Computed values

CaMg2Ga10 (Fmmm) | DFT (r2SCAN) | Bader volume averaged over Ca sites 15.6 Å³ | Bader volume averaged over Mg sites 6.6 Å³ | Bader volume averaged over Ga sites 22.3 Å³
MgMo2Si2 (P4/mbm) | DFT (r2SCAN) | Bader volume averaged over Mg sites 5.1 Å³ | Bader volume averaged over Mo sites 17.9 Å³ | Bader volume averaged over Si sites 15.8 Å³